First-principles data

With DFT (r2SCAN), we obtain for TiV2Tc2Co (space group Cmmm) a magnetization M of 0.19 μ_B/atom.